Simulation summary

With DFT-r2SCAN, we obtain for aragonite-type BLaO3 a La 5d orbital occupancy per atom of 1.0, a centroid of the occupied La 5d PDOS (E_VBM = 0) of -2.64 eV, a La 4f orbital occupancy per atom of 0.2, a centroid of the occupied La 4f PDOS (E_VBM = 0) of -1.62 eV, a B 2p orbital occupancy per atom of 1.0 and a centroid of the occupied B 2p PDOS (E_VBM = 0) of -3.98 eV.
Calculations on Nb2TaTe6 (#8) with r2SCAN+rVV10 yield a Te 5p orbital occupancy per atom of 4.2 and an EF-referenced center of mass of the occupied Te 5p partial DOS of -3.06 eV.
Calculations on Ca2FeO6Te (#2) with r2SCAN+U yield a Fe 3d orbital occupancy per atom of 6.2, a centroid of the occupied Fe 3d PDOS (E_VBM = 0) of -3.35 eV, a Te 5s orbital occupancy per atom of 0.7, a centroid of the occupied Te 5s PDOS (E_VBM = 0) of -10.81 eV, a Te 5p orbital occupancy per atom of 1.2 and a centroid of the occupied Te 5p PDOS (E_VBM = 0) of -6.93 eV.
With r2SCAN+rVV10, we obtain for P2Pd3Rb2 (#5) a Rb 4p orbital occupancy per atom of 6.0, an EF-referenced center of mass of the occupied Rb 4p partial DOS of -12.23 eV, a Pd 4d orbital occupancy per atom of 9.3, an EF-referenced center of mass of the occupied Pd 4d partial DOS of -3.28 eV, a P 3p orbital occupancy per atom of 3.8 and an EF-referenced center of mass of the occupied P 3p partial DOS of -3.42 eV.
Calculations on BaRh3GeB (Cmcm) with DFT-r2SCAN yield a Ba 5p orbital occupancy per atom of 5.9, an EF-referenced center of mass of the occupied Ba 5p partial DOS of -12.65 eV, a Rh 4d orbital occupancy per atom of 8.5, an EF-referenced center of mass of the occupied Rh 4d partial DOS of -2.25 eV, a Ge 4s orbital occupancy per atom of 1.5 and an EF-referenced center of mass of the occupied Ge 4s partial DOS of -8.76 eV.
Calculations on C34H32Cl4CuN6O2 (#2) with r2SCAN+rVV10 yield a N 2p orbital occupancy per atom of 3.0, a centroid of the occupied N 2p PDOS (E_VBM = 0) of -5.42 eV, a H 1s orbital occupancy per atom of 0.7, a centroid of the occupied H 1s PDOS (E_VBM = 0) of -5.93 eV, a Cu 3d orbital occupancy per atom of 9.3 and a centroid of the occupied Cu 3d PDOS (E_VBM = 0) of -2.39 eV.
With r2SCAN+rVV10, we obtain for C14H14N6O (#9) a C 2p orbital occupancy per atom of 2.8, a centroid of the occupied C 2p PDOS (E_VBM = 0) of -4.30 eV, a H 1s orbital occupancy per atom of 0.7, a centroid of the occupied H 1s PDOS (E_VBM = 0) of -5.93 eV, an O 2p orbital occupancy per atom of 4.4 and a centroid of the occupied O 2p PDOS (E_VBM = 0) of -3.39 eV.
Calculations on AcLiO4Te (#11) with DFT-r2SCAN yield a Te 5p orbital occupancy per atom of 1.9, a centroid of the occupied Te 5p PDOS (E_VBM = 0) of -4.53 eV, an O 2p orbital occupancy per atom of 4.9 and a centroid of the occupied O 2p PDOS (E_VBM = 0) of -2.41 eV.
Calculations on HfSb4Zr3 (#156) with DFT-r2SCAN yield a Sb 5p orbital occupancy per atom of 3.7 and an EF-referenced center of mass of the occupied Sb 5p partial DOS of -3.50 eV.
With DFT-r2SCAN, we obtain for GeLi2O6W (#146) a Ge 4s orbital occupancy per atom of 0.6, a centroid of the occupied Ge 4s PDOS (E_VBM = 0) of -6.70 eV, a Ge 4p orbital occupancy per atom of 0.9, a centroid of the occupied Ge 4p PDOS (E_VBM = 0) of -4.10 eV, a W 5d orbital occupancy per atom of 3.0 and a centroid of the occupied W 5d PDOS (E_VBM = 0) of -3.92 eV.
With DFT-r2SCAN, we obtain for AlGaSr2 (#11) a Ga 4s orbital occupancy per atom of 1.4, an EF-referenced center of mass of the occupied Ga 4s partial DOS of -5.93 eV, a Ga 4p orbital occupancy per atom of 3.0, an EF-referenced center of mass of the occupied Ga 4p partial DOS of -1.42 eV, an Al 3p orbital occupancy per atom of 2.8 and an EF-referenced center of mass of the occupied Al 3p partial DOS of -1.40 eV.
With DFT-r2SCAN, we obtain for Au4LaY (#123) a La 5d orbital occupancy per atom of 2.3, an EF-referenced center of mass of the occupied La 5d partial DOS of -2.97 eV, a La 4f orbital occupancy per atom of 0.2, an EF-referenced center of mass of the occupied La 4f partial DOS of -2.73 eV, an Y 4d orbital occupancy per atom of 2.2 and an EF-referenced center of mass of the occupied Y 4d partial DOS of -3.10 eV.